Simulation summary

We ran GGA-PBEsol on a (100) film of Fe4Ni5 (about 11 Å thick ({110} on the underlying cubic axes)) and found that its magnetic moment is 1.57 μB per atom. We ran HISS on a 2D sheet of Nb$_{2}$Sn$_{3}$S$_{10}$ [C2/m] (layer count 2) and found that its calculated direct band gap is 0.677 eV. When the neutral point defect Ir$_\text{Sc}$ (next to 4 Ir, 4 Pd and 6 Sc) in Sc$_{4}$IrPd$_{3}$ [P4/mmm] (relative to the pure elements, supercell of 32 atoms) is calculated with N12 (remark: doubtful: it includes the strain energy of another functional's geometry), the defect formation enthalpy ΔH$_{f}$ is 2.05 eV. We ran optB86b-vdW on the (010) face of zinc metatitanate (ZnTiO$_{3}$) [P$\bar{1}$] (9.7 Å thick) (remark: doubtful: it includes the strain energy of another functional's geometry) and found that its E$_{surf}$ is 0.71 J/m2. When the (001) face of MgNb$_{2}$S$_{4}$ [Pnnm] (6.7 Å thick) is calculated with HISS, the electron affinity (EA) is 3.88 eV. When the (001) face of thallium triiodide (TlI$_{3}$) [Pnma] (19.1 Å thick) is calculated with GGA-PBEsol, the electron affinity (EA) is 4.52 eV. We ran HISS on the point defect Cl$_\text{F}$ (site 1 of 2) in In$_{2}$TiF$_{6}$ [C2/m] (on 1 of 18 sublattice sites) and found that its calculated widest band gap in the vicinity of the Fermi level is 2.453 eV and its calculated HOMO-LUMO gap is 2.453 eV. When the neutral point defect H$_\text{i}$ in CaZrN$_{2}$ [R$\bar{3}$m] (simulation box of 28 atoms) is calculated with r2SCAN+D3(BJ)-ATM, the calculated widest band gap in the vicinity of the Fermi level is 0.871 eV and the calculated HOMO-LUMO gap is 0.000 eV.